First-principles data

trimethylsilylated α-cristobalite SiO₂(101) (2.4 OSiMe3/nm², 2.4 OH/nm²), surface O atom (bonded to H and Si, and to B of the adsorbate; 3.3 Å below the adsorbate-free surface's top heavy atom) beside intact adsorbed BCl3, coverage 0.61 per nm² by r²SCAN on r²SCAN+rVV10 geometries (remark: one of several forms of this termination; at best metastable, as a reacted form is lower) => Bader atomic charge q(O) in the electronic ground state -1.51 e, final-state Bader charge of O, including the core-hole charge -0.94 e
monoclinic HfO2 (P21/c), Si on Hf's site next to a vacancy of O, charge -2, on the O site with 3 Hf at 2.04 to 2.14 Å by DFT (r2SCAN) => Bader charge on a single O atom at 3.1 Å from the defect centre, the lower of 2 distinct values there -1.38 e, Bader charge of one O atom 3.1 Å from the defect center (higher value of the 2 types at that distance) -1.30 e, O Bader charge (mean of 2 atoms, 3.6 Å from defect centre) -1.31 e, O Bader charge (one atom, 3.7 Å from the defect center) -1.37 e, Hf Bader charge (one atom, 3.9 Å from the defect center) 2.64 e, Hf Bader charge (one atom, 4.0 Å from the defect center) 2.64 e